DFT results

amorphous InGaZnO4 generated with a cooling rate of 3 K/ps, In atom (with a share of the trapped electrons; neighbours O at 2.07, 2.10 and 2.36 Å; nearest metal In at 2.93 Å; 1.79 Å from the defect) at an O vacancy holding one H (charge -1; as H on metal; the missing O was bonded to 2 In and 1 Zn; nearest metals In at 1.8 Å, In at 1.8 Å, Zn at 2.0 Å, Ga at 3.0 Å and Ga at 3.4 Å); r²SCAN (remark: not checked against measurements; a learned potential made the glass; metals trap two of the electrons, and in HSE06 such forms are almost never as stable as charge +1; without the cell's charged background, about 0.2 eV higher per unit of positive charge; with the core hole its sign may differ); In 1s binding energy shift without final-state effects, relative to the In average in the defect-free film 0.11 eV; initial-state indium 1s core-electron binding energy minus that of the same atom without the defect 0.17 eV